Simulation summary

r2SCAN+rVV10 run on a free-standing (111) film of 8 cation layers cut from monoclinic (P21/c) ZrO2, with 4 × (O replaced by 2 F) on each face per 49 Å² cell (remark: not checked against measurements) finished: diagonal component of the surface stress tensor along the 7.33 Å cell edge (tension positive) = 0.07 N/m, surface stress component perpendicular to the 7.33 Å axis (positive in tension) = 1.83 N/m, absolute in-plane shear surface stress parallel to the 7.33 Å cell edge = 0.81 N/m